Calculated properties

formula & symmetry & method & remark & energy of mixing from PtB and RhB in the I4/mmm structure [meV/atom] \\
\hline
RhPtB$_{2}$ & F222, #22 & AM05 & doubtful: it includes the strain energy of another functional's geometry & 5.037 \\